- La1 Mg3 in P6$_3$/mmc: DFT (PBEsol) ρ$_{ph}$(300 K) in the ab plane 134.5 μΩ·cm, c-axis electron-phonon resistivity at 300 K 90.72 μΩ·cm, electron-phonon coupling constant λ 0.520, electron mean free path λ (300 K) 2.334 nm
- Al4 Eu2 Ni1 Pd1 Zn2 in Amm2: hybrid DFT (HSE06) calculated band gap 0.00 eV
- Cu1 Ru3 Si2 in P4/mmm: hybrid DFT (HSE06) calculated band gap 0.00 eV
- Cu1 P1 in Cmcm: DFT (PBEsol) directionally averaged bare plasma frequency 6.735 eV, (ρλ)_avg over directions 9.520 10⁻¹⁶ Ω m²
- Se2 Si1 in P6$_3$22: r2SCAN+D3(BJ)-ATM lowest zone-center optical phonon frequency (negative if imaginary) -133.7 cm^-1
- F6 Fe1 Li1 in P312: DFT (PBEsol) (remark: doubtful: two programs disagree under PBEsol) maximum local spin moment 2.212 μB
- Al1 B1 N1 P1 in Pmc2$_1$, +3% biaxial strain parallel to (100), zero out-of-plane strain: GW (G₀W₀@r2SCAN) calculated band gap 1.79 eV
- Ga2O in P63mc: r2SCAN+rVV10 N(E) within ~0.2 eV of E$_F$ 0.121 states/eV per atom
- Ba1 Ca2 O6 Se1 in R$\bar{3}$, under biaxial strain of +2% in the (0001) plane: PBE0 (remark: without LO-TO splitting) highest Γ-point phonon frequency 690 cm^-1
- Ba2 Cu1 Ir1 in R3m, +1.5% biaxial strain parallel to (0001), zero out-of-plane strain: DFT (r2SCAN) N(E) within ~0.2 eV of E$_F$ 0.489 states/eV per atom, E(ε) − E(0) 4.633 meV atom⁻¹, average in-plane normal stress (+ tensile, − compressive) 1.352 GPa
- Ag3 Au1 in I4/mmm, -3% biaxial strain parallel to (001), zero out-of-plane strain: hybrid DFT (HSE06) (remark: without LO-TO splitting) highest Γ-point phonon frequency 177 cm^-1
- Hg2 Mg1 Pb1 S4 in I$\bar{4}$2m: HISS lowest zone-center optical phonon frequency (negative if imaginary) 25.07 cm^-1